First-principles data

r²SCAN predicts that rhombohedral NaO3I (R3m, no. 160) has a mass per unit volume of 3.736 g/cm³ and a mean Na-site bond distance (CN = 12) of 3.112 Å. Measurements on NaO3I (Pnma) find a density of 4.28 g/cm³. r²SCAN gives rhombohedral AsSnPS6 (R3, no. 146) a mass per unit volume of 3.717 g/cm³, a nearest-neighbor distance averaged over all atoms of 2.308 Å, a lattice constant a of 6.220 Å, a length of lattice vector c of 16.68 Å and a mean As-site bond distance (CN = 6) of 2.590 Å. r²SCAN gives Cs2S5 (C2/m) a mass per unit volume of 3.343 g/cm³, a nearest-neighbor distance averaged over all atoms of 2.543 Å, a lattice constant a of 11.61 Å, a cell parameter along the b axis of 8.284 Å, a length of lattice vector c of 4.842 Å and a conventional-cell β of 114.6 deg. In experiments on Cs2S5 (P212121), the density is 3.19 g/cm³. r²SCAN predicts that rhombohedral In4B3P6Sb (R3m, no. 160) has a mass per unit volume of 4.616 g/cm³, a nearest-neighbor distance averaged over all atoms of 2.266 Å, a lattice constant a of 3.841 Å, a length of lattice vector c of 67.53 Å and a mean B-site bond distance (CN = 4) of 2.246 Å. GGA-PBEsol gives Mn3Pd3Pt2Ni2 (P4mm) a mass per unit volume of 12.23 g/cm³, a nearest-neighbor distance averaged over all atoms of 2.580 Å, a lattice constant a of 2.805 Å, a length of lattice vector c of 17.11 Å and a mean first-shell distance ⟨R⟩ for the Pd site of 2.769 Å. r²SCAN gives trigonal Y2ZrO3 (P-3m1, no. 164) a mass per unit volume of 6.663 g/cm³, a nearest-neighbor distance averaged over all atoms of 2.349 Å, a lattice constant a of 3.361 Å, a length of lattice vector c of 8.075 Å and a mean O-site bond distance (CN = 6) of 2.362 Å. HSE06 gives SrHOCl (P3m1) a mass per unit volume of 3.036 g/cm³, a nearest-neighbor distance averaged over all atoms of 1.832 Å, a lattice constant a of 4.101 Å, a length of lattice vector c of 5.261 Å and a minimum pair distance r_min around Sr sites of 2.489 Å. r²SCAN predicts that Ga3Al5N8 (Pm) (Pm order with 58% unlike pairs) has a mass per unit volume of 4.394 g/cm³, a nearest-neighbor distance averaged over all atoms of 1.897 Å, a lattice constant a of 5.067 Å, a cell parameter along the b axis of 6.270 Å, a length of lattice vector c of 5.426 Å and a conventional-cell β of 90.03 deg. r²SCAN gives HgAg4As2 (R-3m) a mass per unit volume of 9.649 g/cm³, a nearest-neighbor distance averaged over all atoms of 2.744 Å, a lattice constant a of 4.674 Å, a length of lattice vector c of 21.34 Å and a mean Hg-site bond distance (CN = 14) of 3.192 Å. r²SCAN gives WVSiGe3 (C2) a mass per unit volume of 9.152 g/cm³, a nearest-neighbor distance averaged over all atoms of 2.526 Å, a lattice constant a of 4.714 Å, a cell parameter along the b axis of 8.647 Å, a length of lattice vector c of 4.882 Å and a conventional-cell β of 118.8 deg. r2SCAN+D3(BJ) predicts that trigonal Zr2TiMoS8 (P-3m1, no. 164) has a mass per unit volume of 3.942 g/cm³, a nearest-neighbor distance averaged over all atoms of 2.491 Å, a lattice constant a of 3.506 Å, a length of lattice vector c of 23.06 Å and a mean Mo-site bond distance (CN = 6) of 2.465 Å. HSE06 predicts that tetragonal NaLiRaSnS4 (I-4, no. 82) has a mass per unit volume of 4.028 g/cm³, a nearest-neighbor distance averaged over all atoms of 2.571 Å, a lattice constant a of 7.029 Å, a length of lattice vector c of 8.392 Å and a mean S-site bond distance (CN = 3) of 2.560 Å. r²SCAN predicts that BaSn (P4/mmm) has a mass per unit volume of 5.823 g/cm³, a nearest-neighbor distance averaged over all atoms of 3.686 Å, a lattice constant a of 3.809 Å, a length of lattice vector c of 5.033 Å and a minimum pair distance r_min around Sn sites of 3.686 Å. GGA-PBEsol gives tetragonal CrRuPd6 (P4/mmm, no. 123) a mass per unit volume of 11.49 g/cm³, a nearest-neighbor distance averaged over all atoms of 2.714 Å, a lattice constant a of 5.435 Å, a length of lattice vector c of 3.874 Å and a mean Ru-site bond distance (CN = 12) of 2.723 Å. r²SCAN predicts that tetragonal Ca2FeTaO6 (P4/mmm, no. 123) has a mass per unit volume of 5.605 g/cm³, a nearest-neighbor distance averaged over all atoms of 2.078 Å, a lattice constant a of 3.916 Å, a length of lattice vector c of 7.980 Å and a mean Ca-site bond distance (CN = 12) of 2.802 Å. r²SCAN predicts that tetragonal Au3BiSe4 (I-42m, no. 121) has a mass per unit volume of 8.372 g/cm³, a nearest-neighbor distance averaged over all atoms of 2.593 Å, a lattice constant a of 6.075 Å, a length of lattice vector c of 11.99 Å and a mean Au-site bond distance (CN = 4) of 2.567 Å. GGA-PBEsol gives tetragonal caesium lithium tungstate (I-4, no. 82) a mass per unit volume of 4.230 g/cm³, a nearest-neighbor distance averaged over all atoms of 2.009 Å, a lattice constant a of 5.973 Å, a length of lattice vector c of 8.531 Å and a mean Cs-site bond distance (CN = 4) of 3.148 Å. r2SCAN+D3(BJ) gives monoclinic Hf3Ge3S2Se10 (Cm, no. 8) a mass per unit volume of 5.985 g/cm³, a nearest-neighbor distance averaged over all atoms of 2.459 Å, a lattice constant a of 14.02 Å, a cell parameter along the b axis of 10.77 Å, a length of lattice vector c of 6.581 Å and a conventional-cell β of 116.1 deg. GGA-PBEsol gives Fe3CoNi2 (C2/m) a mass per unit volume of 8.839 g/cm³, a nearest-neighbor distance averaged over all atoms of 2.464 Å, a lattice constant a of 7.770 Å, a cell parameter along the b axis of 3.531 Å, a length of lattice vector c of 4.940 Å and a conventional-cell β of 107.6 deg. GGA-PBEsol predicts that rhombohedral Ba2SrRuS6 (R-3, no. 148) has a mass per unit volume of 4.366 g/cm³, a nearest-neighbor distance averaged over all atoms of 2.550 Å, a lattice constant a of 7.403 Å, a length of lattice vector c of 15.76 Å and a mean first-shell distance ⟨R⟩ for the S site of 2.346 Å. r²SCAN gives orthorhombic NiAg (Pmma, no. 51) a mass per unit volume of 9.933 g/cm³, a nearest-neighbor distance averaged over all atoms of 2.612 Å, a lattice constant a of 4.384 Å, a cell parameter along the b axis of 2.710 Å, a length of lattice vector c of 4.688 Å and a mean Ni-site bond distance (CN = 12) of 2.691 Å. r²SCAN gives trigonal Sr3Fe2PbO9 (P-3m1, no. 164) a mass per unit volume of 6.419 g/cm³, a nearest-neighbor distance averaged over all atoms of 2.089 Å, a lattice constant a of 5.594 Å, a length of lattice vector c of 6.927 Å and a mean Sr-site bond distance (CN = 12) of 2.809 Å. GGA-PBEsol gives rhombohedral Pd3Pt2Ni3 (R3m, no. 160) (antiferromagnetic order between adjacent (11-20) planes) a mass per unit volume of 13.83 g/cm³ and a nearest-neighbor distance averaged over all atoms of 2.589 Å. HSE06+D3 predicts that triclinic ordered SiS1.5Se0.5 (P-1, no. 2) (P-1 ordering, 0% unlike pairs) has a mass per unit volume of 2.362 g/cm³, a nearest-neighbor distance averaged over all atoms of 2.150 Å, a lattice constant a of 6.515 Å, a cell parameter along the b axis of 6.503 Å and a length of lattice vector c of 7.916 Å. r²SCAN predicts that hcp Sc (P63/mmc) has a mass per unit volume of 2.997 g/cm³, a nearest-neighbor distance averaged over all atoms of 3.228 Å, a lattice constant a of 3.330 Å, a length of lattice vector c of 5.186 Å and a mean Sc-site bond distance (CN = 4) of 3.228 Å. In the lab, Sc (P63/mmc) shows a density of 3 g/cm³ (α, 300 K) and a = 3.309, c = 5.274 Å (hcp, 298 K). r²SCAN predicts that orthorhombic AgAu2AsS4 (Pmn2_1, no. 31) has a mass per unit volume of 6.290 g/cm³, a nearest-neighbor distance averaged over all atoms of 2.269 Å, a lattice constant a of 7.882 Å, a cell parameter along the b axis of 7.145 Å, a length of lattice vector c of 6.610 Å and a mean Au-site bond distance (CN = 4) of 2.666 Å. HSE06+D3 gives C11H12FAtN4O3 (P1) a mass per unit volume of 2.422 g/cm³, a nearest-neighbor distance averaged over all atoms of 1.179 Å, a lattice constant a of 5.622 Å, a cell parameter along the b axis of 6.866 Å, a length of lattice vector c of 9.027 Å and a mean first-shell distance ⟨R⟩ for the At site of 2.167 Å. HSE06 gives orthorhombic CsNaPdSe2 (Imm2, no. 44) a mass per unit volume of 4.709 g/cm³, a nearest-neighbor distance averaged over all atoms of 2.800 Å, a lattice constant a of 3.806 Å, a cell parameter along the b axis of 7.885 Å, a length of lattice vector c of 9.879 Å and a mean Na-site bond distance (CN = 17) of 3.914 Å. r²SCAN gives rhombohedral In6Al2Sb3As5 (R3m, no. 160) a mass per unit volume of 5.217 g/cm³, a nearest-neighbor distance averaged over all atoms of 2.634 Å, a lattice constant a of 4.366 Å, a length of lattice vector c of 85.75 Å and a mean Sb-site bond distance (CN = 4) of 2.739 Å. GGA-PBEsol gives trigonal CuAg3Au3In3 (P3m1, no. 156) a mass per unit volume of 11.35 g/cm³, a nearest-neighbor distance averaged over all atoms of 2.694 Å, a lattice constant a of 4.476 Å, a length of lattice vector c of 11.15 Å and a mean Ag-site bond distance (CN = 11) of 2.911 Å. GGA-PBEsol gives trigonal PdRuF6 (P3, no. 143) a mass per unit volume of 5.136 g/cm³, a nearest-neighbor distance averaged over all atoms of 1.957 Å, a lattice constant a of 5.059 Å and a length of lattice vector c of 14.07 Å. GGA-PBEsol gives trigonal Cd2Hg4Se3Te3 (P3m1, no. 156) a mass per unit volume of 7.224 g/cm³, a nearest-neighbor distance averaged over all atoms of 2.714 Å, a lattice constant a of 4.471 Å, a length of lattice vector c of 21.86 Å and a mean Hg-site bond distance (CN = 4) of 2.742 Å.